1. F diffusion in bulk Ir: RPBE (remark: the same calculation in r2SCAN missed its lab check) relative energy of substitutional F, referenced to the most stable F state there 0.00 eV, energy of the F–vacancy pair on the Ir lattice sites above the F ground-state configuration there 0.31 eV, energy difference between interstitial F and the most stable state of F there 2.42 eV